the reaction CH3NC(CH2)NCH2* + O* → CH3NC(CH2)NCH* + OH* on Ru(10-11)
functional: optB88-vdW//rev-vdW-DF2
remark: the same calculation in rev-vdW-DF2 missed its lab check
Ea relative to separately adsorbed reactants: 1.49 eV

the gas-phase addition Ta((CH3)3CN)(N(CH3)2)3 + BH3 → TaH(BH2NC(CH3)3)(N(CH3)2)3
functional: ωB97M-V//ωB97X-D3(BJ)
remark: not checked against measurements; part of the path wasn't followed, so the barrier may be higher
relative enthalpy ΔH of the singlet TS in step 2 of 2 at 298 K (separated reactants as zero): -100.6 kJ mol⁻¹